DFT (PBE) gives ordered CaMg<sub>0.5</sub>Cd<sub>0.5</sub>F<sub>4</sub> (Pmm2, #25) (remark: doubtful: the cell and its end members may not have kept one structure) a ΔE<sub>mix</sub> vs. Pmmn CaCdF<sub>4</sub> and Pmmn CaMgF<sub>4</sub> of 6.239 meV atom⁻¹.